First-principles data

H atom adsorbed on Mo(110) at a (CH3)3CN precoverage of 2.9 nm⁻², periodic surface cell of 1.75 square nanometres; rev-vdW-DF2 (remark: this method missed its lab check on clean surfaces); formation energy referenced to gas-phase H2 -0.77 eV
CH3C(C)CCCH3 adsorbed on Ru(10-11); r2SCAN+rVV10//rev-vdW-DF2 (remark: the same calculation in rev-vdW-DF2 missed its lab check); formation energy with CH4(g) and H2(g) as reference states 4.56 eV
a-InGaZnO4:F_i, site occupied as fluoride at defect charge -1, F shared by two In cations 2.12 and 2.12 Å away, electron chemical potential at the CBM, ½F2 reference state; HSE06 hybrid DFT (remark: a learned potential made the glass; not checked against measurements; one site in one model); ΔEf (charge -1) -3.50 eV
CH2CNCH2 adsorbed on the Si-terminated NiSi2(111) surface; rev-vdW-DF2 (remark: this method missed its lab check); energy of formation from CH4(g), NH3(g) and H2(g) 3.98 eV
CNH adsorbed on Rh(111) with an C precoverage of 4.0 nm⁻², periodic surface cell of 1.01 square nanometres; rev-vdW-DF2 (remark: this method missed its lab check on clean surfaces); energy of formation from CH4(g), NH3(g) and H2(g) 1.77 eV; ΔE_ads relative to the clean surface (positive = weaker adsorption) 0.28 eV
AlH(acac) adsorbed on Al/Co-terminated CoAl(110), acac: acetylacetonate; r2SCAN+rVV10//rev-vdW-DF2 (remark: the same calculation in rev-vdW-DF2 missed its lab check; the slab's lower magnetic state isn't used); E_form using solid Al and CH4, H2O and H2 gases as references 1.69 eV
a-HfO2/a-In2O3 interface with a nearby oxygen vacancy, 1.3 Å from interface 1 in a-In2O3, coordinated by 1 Hf and 3 In, EF at the a-In2O3 VBM, chemical potential referenced to O2 molecules; HSE06 hybrid DFT (remark: one site in one model; a nearby site is lower; a lower state of another sort isn't counted; a lower structure may be missing; not checked against measurements); ΔEf, charge state +2 -2.66 eV
oxygen interstitial (O_i) in a-In-Ga-Zn-O with In:Ga:Zn = 10:1:1, at a site where it rests at charge 0 as a peroxide ion, with O bonded to In at 2.24 Å, Ga at 2.26 Å, In at 2.27 Å, and O bonded to In at 2.14 Å, In at 2.29 Å, Fermi level at the conduction band minimum, against ½O2; r2SCAN meta-GGA (remark: a learned potential made the glass; not checked against measurements, and a related check on crystals missed; one site in one model); ΔEf (charge 0) 0.67 eV; ΔEf (charge -2) 0.07 eV
a-Al2O3/a-In3GaZn2O8 interface with a nearby oxygen vacancy, 3-coordinated site (all Al) in a-Al2O3, 0.4 Å away from interface 1, EF at the top of the a-In3GaZn2O8 valence band, μ set by molecular O2; HSE06 hybrid DFT (remark: one site in one model; not checked against measurements); ΔEf, charge state +1 3.19 eV; ΔEf, charge state 0 6.01 eV
CHCHCH on Si-terminated CoSi2(111) with 16.1 preadsorbed Si atoms per nm², periodic surface cell of 1.12 square nanometres; r2SCAN+rVV10//rev-vdW-DF2 (remark: the same calculation in rev-vdW-DF2 missed its lab check on clean surfaces); formation energy with CH4(g) and H2(g) as reference states 3.97 eV; ΔE_ads relative to the clean surface (positive = weaker adsorption) 0.54 eV
CH3CH adsorbed on the Si-terminated NbSi2(10-12) surface; optB88-vdW//rev-vdW-DF2 (remark: the same calculation in rev-vdW-DF2 missed its lab check); formation energy with CH4(g) and H2(g) as reference states 1.08 eV
CH3C(C)OH adsorbed on Ir(211); rev-vdW-DF2 (remark: this method missed its lab check); energy of formation from CH4(g), H2O(g) and H2(g) 2.12 eV
SiCl2I adsorbed on the Si-terminated (112) surface of tetragonal MoSi2; optB88-vdW//rev-vdW-DF2 (remark: the same calculation in rev-vdW-DF2 missed its lab check; some starts fell apart, so it may be short-lived); formation energy relative to HCl(g), SiH4(g), HI(g) and H2(g) -3.68 eV
SiOCH3 adsorbed on Si-terminated HfSi(210) (axes b < c < a); rev-vdW-DF2 (remark: this method missed its lab check); formation energy relative to CH4(g), H2O(g), SiH4(g) and H2(g) -0.21 eV
SiOC(CH3)(CHC(CH3)(O)) adsorbate on Ni(111); rev-vdW-DF2 (remark: this method missed its lab check); formation energy relative to CH4(g), H2O(g), SiH4(g) and H2(g) 3.04 eV
single H atom adsorbed on Si-terminated C54 TiSi2(111) at a precoverage of 8.8 Si nm⁻², periodic surface cell of 1.36 square nanometres; rev-vdW-DF2 (remark: this method missed its lab check on clean surfaces); formation energy referenced to gas-phase H2 -0.21 eV; ΔE_ads relative to the clean surface (positive = weaker adsorption) 0.05 eV
oxygen interstitial (O_i) in a-In-Ga-Zn-O with In:Ga:Zn = 2:1:2, at a site where it rests at charge 0 as a peroxide ion, with O bonded to Ga at 1.93 Å, In at 2.32 Å, In at 2.50 Å, and O bonded to Ga at 1.99 Å, Zn at 2.05 Å, Fermi level at the conduction band minimum, against ½O2; HISS (remark: a learned potential made the glass; not checked against measurements, and a related check on crystals missed; a single hole may be bound too weakly; one site in one model; includes a lasting rearrangement of the glass); ΔEf (charge -1) 0.19 eV
SiH2I adsorbed on Si-terminated ZrSi2(021) (axes c < a < b); optB88-vdW//rev-vdW-DF2 (remark: the same calculation in rev-vdW-DF2 missed its lab check); energy of formation from SiH4(g), HI(g) and H2(g) -1.93 eV
interstitial C near the interface of SiO2 on the polar faces of 4H-SiC, 2.2 Å into the amorphous SiO2 from interface 2, the C face, (000-1), of 4H-SiC against SiO2, bonded to 2 O + 1 Si at charge +2, bonded to 1 O + 2 Si at charge -2, Fermi level at the VBM of 4H-SiC, against graphite; r2SCAN meta-GGA (remark: one site in one model; not checked against measurements); ΔEf, charge state +2 3.92 eV; ΔEf, charge state -1 7.00 eV; ΔEf, charge state -2 10.59 eV
SiClN(CH3)2* on Si-terminated PtSi(011) (setting with b < a < c); optB88-vdW//rev-vdW-DF2 (remark: the same calculation in rev-vdW-DF2 missed its lab check); formation energy referenced to gas-phase CH4, NH3, SiH4, HCl and H2 -0.78 eV
O-O dimer formed by self-trapped holes (peroxide, defect charge +2) in an amorphous oxide with cation ratio In:Ga:Zn = 1:1:2, mean of sites at the valence band edge, Fermi level at the conduction band edge, with respect to the perfect film; DD-PBE0 (remark: a learned potential made the glass; not checked against measurements, and a related check on crystals missed); ΔEf (charge +2) 4.56 eV
Ti(cyclo[CCHCHCHCH]) adsorbed on Si-terminated TiSi(210) (axes b < c < a); optB88-vdW//rev-vdW-DF2 (remark: the same calculation in rev-vdW-DF2 missed its lab check); formation energy referenced to solid Ti and gas-phase CH4 and H2 4.71 eV
SiH2Cl adsorbed on Ni/Si-terminated NiSi(111) precovered with 1.7 CH2CHCH2 per nm², 1.16 nm² cell; optB88-vdW//rev-vdW-DF2 (remark: the same calculation in rev-vdW-DF2 missed its lab check on clean surfaces); energy of formation from SiH4(g), HCl(g) and H2(g) -1.86 eV; ΔE_ads relative to the clean surface (positive = weaker adsorption) -0.04 eV
CCC/NiAl(110) with mixed Al/Ni termination; optB88-vdW//rev-vdW-DF2 (remark: the same calculation in rev-vdW-DF2 missed its lab check); formation energy with CH4(g) and H2(g) as reference states 6.08 eV
F-doped amorphous Ga-Zn-O (one F_O, Ga:Zn = 1:2), EF = EC, relative to ½F2 and ½O2, O site with Zn neighbors at 1.90, 1.92, 1.95 and 2.04 Å in the pristine host; HISS (remark: a learned potential made the glass; not checked against measurements; one site in one model; the ion has left its site, so it's more like an interstitial near a neutral vacancy); ΔEf (charge -1) -0.22 eV
CH3CHCH adsorbed on Si-terminated IrSi(011) (axes b < a < c); rev-vdW-DF2 (remark: this method missed its lab check); formation energy with CH4(g) and H2(g) as reference states 2.22 eV
an interstitial N2 molecule in amorphous In-Ga-Zn oxide (In:Ga:Zn = 3:2:1), at a site beside a void where it rests at charge 0 as an N2 molecule, with N bonded to no metal, and N bonded to no metal, Fermi level at the conduction band minimum, against N2 gas; HSE06 hybrid DFT (remark: a learned potential made the glass; not checked against measurements; without dispersion; one site in one model); ΔEf (charge 0) 2.11 eV